We ran r²SCAN+SOC on the point defect v_S⁰ (site 2 of 3) in HgBa₂S₃ in Pnma, no. 62 (48-atom supercell, elemental reference states) (remark: doubtful: it includes the strain energy of another functional's geometry) and found that its energy of formation is 2.13 eV.

When a neutral Ge interstitial in BaMg4Ge3 in P4/mmm (32-atom cell, from the pure elements) is calculated with MACE-MPA-0 (machine-learned potential), the energy of formation is 0.99 eV.

We ran MACE-MPA-0+D3(BJ) (machine-learned potential) on the point defect v_Ga⁰ (site 8 of 8) in ordered GaTe₀.₃₇₅Se₀.₃₇₅S₀.₂₅ in Cm, no. 8 (32-atom supercell, elemental reference states) and found that its energy of formation is 2.09 eV.

We ran LDA on a neutral Cu vacancy (3-fold site) in Ca2LaCu4Si4 in Immm (33-atom cell, from the pure elements) (remark: doubtful: it includes the strain energy of another functional's geometry) and found that its energy of formation is 1.27 eV.